Formula	Symmetry	Functional	Bulk modulus B [GPa]
Mg6FeO8	Fm-3m, cubic	DFT-r2SCAN	149
Mn2GaGe	I4mm	DFT-r2SCAN	64
GaVO3	R-3	r²SCAN+U	229
Ag2ZnSiSeS3	Cm, monoclinic	r²SCAN+rVV10	69
Ba2B4Se13	P2_1/c, monoclinic	DFT-r2SCAN	22
Sc5Se4S	R-3m, rhombohedral	DFT-r2SCAN	92
Ho5S7	C2/m	DFT-r2SCAN	86
Hg3ZrSe2Cl6	P2_1/c, monoclinic	r²SCAN+rVV10	24
yavapaiite-type BaTi(PO4)2	-	DFT-r2SCAN	70
InSnO2	R-3m	DFT-r2SCAN	121
Pd7Se4	P2_12_12, orthorhombic	DFT-r2SCAN	120
Ti3Os2Zn	P-3m1	DFT-r2SCAN	212
orthorhombic BaZn2As2	-	r²SCAN+rVV10	62
LaMoO4	P21/c	DFT-r2SCAN	50
Ni4Ir	I4/m, tetragonal	DFT-r2SCAN	239
L11 PtCu	R-3m	r²SCAN+rVV10	229